Calculated properties

Crystal & Space group & Functional & Result \\
\hline
Fe7ZnAl4 & P-3m1 & r²SCAN & mean Bader charge (Fe) -0.67 e; mean Bader charge (Zn) -0.15 e; mean Bader charge (Al) 1.21 e \\
CsPaSe₂Cl & P2₁/m, #11 & r²SCAN+rVV10 & mean Bader charge (Cs) 0.83 e; mean Bader charge (Pa) 2.17 e; mean Bader charge (Se) -1.14 e; mean Bader charge (Cl) -0.73 e \\